Simulation summary

Task: estimate the r²SCAN result for NaMn2AsTe (I4mm).
Answer: calculated smallest direct band-gap energy E_g,dir 1.26 eV

Task: estimate the PBE result for Ce3Ni2B2N3 (I4/mmm).
Answer: calculated E_gap 0.00 eV

Task: estimate the r²SCAN result for B2 LuMg (Pm-3m).
Answer: shear modulus 30 GPa and Young's modulus of elasticity 74 GPa

Task: estimate the PBE result for Nb2Bi (I4/mmm).
Answer: density 10.61 g/cc, formation energy ΔE_cp relative to the most competing phases 193 meV/atom, cohesive energy per atom 5.31 eV/atom and N(E_F) 1.03 per eV per atom

Q: What does vdW-DF3-opt2 give for LiLaO (P4/nmm)?
A: The formation enthalpy is -2.02 eV/atom.

Task: estimate the PBE result for Cs5HoTe4 (Pmmn).
Answer: volume 61.0 A^3/atom

Q: What does HSE06 give for CsLaI3 (P6_3/mmc)?
A: The calculated E_gap is 0.00 eV.

Q: What does r²SCAN+U give for BeCo2OF4 (I4_1/amd)?
A: The density is 3.97 g/cc and the formation energy ΔE_cp relative to the most competing phases is 101 meV/atom.